Compound; Method; Result
Fm-3m Ag(100) on Cmcm BaZnOS(010); r2SCAN+rVV10; "shortest distance across 2.69 Å; interface dipole 0.677 eV"
hexagonal Hf (0001)/trigonal SnS2 (0001) interface; r2SCAN+rVV10; "shortest distance across 2.46 Å; interface dipole -1.55 eV"
hexagonal AuSn (0001)/rhombohedral Ca2PI (0001) interface; r2SCAN+rVV10; "shortest distance across 2.60 Å; interface dipole 1.02 eV"
cubic VN (100)/perovskite LaLuO3 (100) interface; r2SCAN+rVV10; "shortest distance across 2.01 Å; interface dipole 0.701 eV"
cubic YN (100)/SiO2 (001) (I-42d) interface; r2SCAN+rVV10; "shortest distance across 1.76 Å; interface dipole -4.01 eV"
I41/amd Sn(100) on Pnma Pt2Ge3(100), fit 3; r2SCAN+rVV10; "shortest distance across 2.68 Å; contact potential -0.644 eV"
cubic NiAl (110)/rock-salt NiO (100) interface; r2SCAN+rVV10; "shortest distance across 1.89 Å; interface dipole 0.950 eV"
α-Al (111)/tetragonal MgSiAs2 (100) interface, lattice match 4; r2SCAN+rVV10; "shortest distance across 2.46 Å; interface dipole -0.376 eV"